* ZrVCu2Sn4 in No. 99: PBEsol volume per atom 18.5 Å3/atom